At the r²SCAN level, In2NAs in Pmn21, #31 shows a D_calc of 6.270 g/cm³, an avg. NN distance r_NN of 2.290 angstrom, a length of lattice vector a of 3.849 angstrom, a lattice constant b of 6.950 angstrom, a unit-cell parameter c of 6.307 angstrom and an average distance from the As site to its 7 nearest neighbors of 3.083 angstrom.